DFT results

PBEsol run on Sn5Ge3Si4 (P3m1), O substituting for Ge (next to 3 Ge and 1 Sn), 1 in 9 finished: substitution energy = -0.1 eV